interstitial H near the interface of SiO2 on 4H-SiC(11-20), 2.2 Å into the amorphous SiO2 from interface 1, bonded to 1 O at charge +1, bonded to 1 O at charge -1; HISS (remark: one site in one model; one charge is only metastable; includes a wider rearrangement of the stack; the defect moves or rebonds away from this site; the H stays a proton, with its electrons on the stack's own atoms; its depth differs with its charge; the same calculation in HSE06 missed its lab check); E(+1/0) − E_V in terms of the 4H-SiC valence band edge: 4.13 eV